DFT results

* Si2AsP, sheet, +1% in-plane biaxial strain: DFT (PBE) (remark: doubtful) CBM depth below vacuum 4.0 eV
* Bi5SbSeTe8, sheet, -2% biaxial strain in its plane: DFT (PBEsol) CBM depth below vacuum 4.2 eV